First-principles data

ordered WS$_{0.5}$Se$_{0.5}$Te (P3m1), biaxial ε$_{∥}$ = +1.5%, (0001) plane
functional: SevenNet-0+D3(BJ) (machine-learned potential)
remark: without LO-TO splitting
highest phonon wavenumber at q = 0 (without LO–TO splitting): 318 1/cm

RuNiAl2 (P4/mmm)
functional: PBEsol
remark: without LO-TO splitting
highest phonon wavenumber at q = 0 (without LO–TO splitting): 386 1/cm

Mo$_{2}$W (P-3m1), -1.5% [0001] uniaxial strain
functional: PET-OMat-S (machine-learned potential)
remark: without LO-TO splitting
highest phonon wavenumber at q = 0 (without LO–TO splitting): 233 1/cm

AlGa$_{2}$In$_{3}$P$_{6}$ (P31m)
functional: PBE
remark: without LO-TO splitting
highest phonon wavenumber at q = 0 (without LO–TO splitting): 398 1/cm

AsCs$_{2}$SeY (P-6m2)
functional: PBE
remark: without LO-TO splitting
highest phonon wavenumber at q = 0 (without LO–TO splitting): 209 1/cm

cubic CaMoO$_{3}$, fixed SrMoO$_{3}$ cell
functional: PET-OMat-S (machine-learned potential)
remark: without LO-TO splitting
highest phonon wavenumber at q = 0 (without LO–TO splitting): 569 1/cm

AuGaSTe (R3m)
functional: PET-OMAD-S (machine-learned potential)
remark: without LO-TO splitting
highest phonon wavenumber at q = 0 (without LO–TO splitting): 361 1/cm

Al$_{2}$Hf (Fd-3m)
functional: PBEsol
remark: without LO-TO splitting
highest phonon wavenumber at q = 0 (without LO–TO splitting): 501 1/cm